Simulation summary

At the r2SCAN+rVV10 level, wz-AlN:Ca,Ti with 8.33% Ca and 8.33% Ti as percentages of all cation sites ((0001) film, equibiaxial strain +1%, one SQS realization, cell contents Al₄₀Ca₄Ti₄N₄₈) shows a mean Born effective charge of Al (perpendicular to c) of 2.59 e, a mean Born effective charge of Al (along c) of 2.75 e, a mean Born effective charge of Ca (perpendicular to c) of 2.15 e, a mean Born effective charge of Ca (along c) of 2.38 e, a mean Born effective charge of Ti (perpendicular to c) of 3.45 e and a mean Born effective charge of Ti (along c) of 3.92 e.